When CaSi on Cd2SeTe(001) is calculated with r2SCAN, the energy per unit interface area is -0.944 J m⁻².
When Pm-3m FeCo(110) on Fm-3m HgF2(110) is calculated with r2SCAN+rVV10, the shortest interatomic distance across the interface is 1.93 Å and the interface dipole (ID) is -0.615 eV.
When TaSi2 in contact with InAlP2(001) is calculated with r2SCAN, the energy per unit interface area is 1.39 J m⁻².
We ran r2SCAN+rVV10 on Co2Si(001) (Pnma)/AlN(11-20) (P6_3mc) and found that its shortest interatomic distance across the interface is 1.82 Å and its interface dipole (ID) is 0.690 eV.